Calculations on the tin lead sulfide SnPbS4 [No. 14] with rev-vdW-DF2 (remark: doubtful: the gap is so narrow that the bands may be inverted) yield a conduction-band effective mass of 0.66 m_e.
Calculations on Cs2V2TeSSe4 [P1] with DFT-r2SCAN (remark: without LO-TO splitting) yield a highest Γ-point phonon frequency of 447 cm⁻¹.
With HSE06+D3(BJ), we obtain for TiSSe [P-3m1] a density of electronic states g(E) within roughly 0.2 eV on either side of the Fermi level of 0.077 states/eV per atom.
With WC, we obtain for Mg2CaPAs [No. 156] a conduction-band effective mass of 0.38 m_e.
With DFT-r2SCAN, we obtain for RbAsS2 [No. 9] (+1% isotropic strain within the (010) plane) an average volume per atom of 32.7 Å³ per atom.
Calculations on the cesium gallium telluride CsGaTe2 [No. 15] with DFT-PBEsol yield an a of 8.060 Å, a unit cell dimension b of 12.87 Å, a cell parameter along the c axis of 6.661 Å, a crystal density of 4.854 g/cc, a mean NN distance of 2.949 Å and a β (conventional cell) of 114.9 °.
Calculations on Hg2Cu3 [C2/m] with DFT-r2SCAN yield a Debye temperature derived from elastic moduli of 184.7 K.
With DFT-HSE06, we obtain for ScTaAg8 intermetallic [No. 83] a calculated band gap of 0.00 eV.